DFT results

bimolecular gas-phase abstraction step CH3 + SiCl(CH3)3 → CH4 + SiCl(CH2)(CH3)2 | transition-state theory with Eckart tunneling on PBE0-D3(BJ)//ωB97X-D3(BJ) | log10 of the high-pressure-limit rate constant (cm³ molecule⁻¹ s⁻¹) at 100 °C -17.0 | log10 of the high-pressure-limit rate constant (cm³ molecule⁻¹ s⁻¹) at 200 °C -16.2 | log10 of the high-pressure-limit rate constant (cm³ molecule⁻¹ s⁻¹) at 300 °C -15.7 | log10 of the high-pressure-limit rate constant (cm³ molecule⁻¹ s⁻¹) at 400 °C -15.2
gas-phase protolysis Sc(Me-amd)Cp2 + HCl → ScCp2Cl + HMe-amd, HMe-amd: N,N'-dimethylacetamidine, Me-amd: N,N'-dimethylacetamidinate | transition-state theory with Eckart tunneling on r2SCAN-D4//ωB97X-D3(BJ) (remark: the same calculation in ωB97M-V missed its lab check on rates; overstated, as the saddle lies below the reactants) | log10 of the high-pressure-limit rate constant (cm³ molecule⁻¹ s⁻¹) at 100 °C -13.7 | log10 of the high-pressure-limit rate constant (cm³ molecule⁻¹ s⁻¹) at 200 °C -14.0 | log10 of the high-pressure-limit rate constant (cm³ molecule⁻¹ s⁻¹) at 300 °C -14.1 | log10 of the high-pressure-limit rate constant (cm³ molecule⁻¹ s⁻¹) at 400 °C -14.2